Computed values

[LDA] germanium disulfide (GeS2) (P42/nmc): calculated widest gap near the Fermi level = 0.923 eV, calculated gap between filled and empty levels = 0.923 eV [experiment: GeS2 (amorphous): optical gap = 3.07 eV (298 K, Tauc gap)]
[r2SCAN+SOC] ordered ZnSe0.5Te0.5 (Pmm2): calculated widest gap near the Fermi level = 1.145 eV, calculated gap between filled and empty levels = 1.145 eV [experiment: ZnSe0.5Te0.5 (alloy, F-43m): band gap = 2.3 eV]
[HSE06] Ga7P3As4 (R3m), neutral As-on-Ga antisite (site 1 of 7), 42-atom cell: calculated widest gap near the Fermi level = 0.724 eV, calculated gap between filled and empty levels = 0.724 eV
[HSE06] CdZnSeTe (I212121): calculated widest gap near the Fermi level = 1.568 eV, calculated gap between filled and empty levels = 1.568 eV
[r2SCAN] CaIrO3-type magnesium metasilicate, cobalt incorporated on the magnesium sublattice, sublattice concentration 1/6: calculated widest gap near the Fermi level = 1.966 eV, calculated gap between filled and empty levels = 1.966 eV [experiment: undoped MgSiO3 (enstatite, Pbca): band gap = 8.8 eV (300 K, normal-incidence specular reflectance)]
[HSE06] ordered Mg0.5Cd0.5Te (Pmn21), neutral missing magnesium atom, 32-site supercell (remark: doubtful: the cells may be in different spin or electronic states, so their differences needn't come from the stated change): calculated widest gap near the Fermi level = 1.915 eV
[HSE06] stillwellite-type lead borophosphate, neutral interstitial lithium atom, 24-site supercell: calculated widest gap near the Fermi level = 3.653 eV, calculated gap between filled and empty levels = 1.141 eV, net spin moment of the cell = 1 μB, largest spin moment on one atom = 0.103 μB
[LDA] rutile GeO2 (P42/mnm), Se substituting for Ge, 6.25% Se: calculated widest gap near the Fermi level = 1.689 eV, calculated gap between filled and empty levels = 1.689 eV [experiment: undoped GeO2 (rutile, P42/mnm): band gap = 4.6 eV]
[MS1] Ge3Si (C2), neutral Si-on-Ge antisite (site 5 of 5), 24-atom cell: calculated widest gap near the Fermi level = 0.927 eV, calculated gap between filled and empty levels = 0.927 eV
[HSE06] ordered Ge0.7Si0.3 (I-4m2): calculated widest gap near the Fermi level = 0.924 eV, calculated gap between filled and empty levels = 0.924 eV
[r2SCAN] Ga4AlP3As2 (Cm), Sb substituting for As (next to 4 Ga), 1 in 6: calculated widest gap near the Fermi level = 1.645 eV, calculated gap between filled and empty levels = 1.645 eV
[r2SCAN-L] Hf5ZrN4O6 (Cm): calculated widest gap near the Fermi level = 3.238 eV, calculated gap between filled and empty levels = 3.238 eV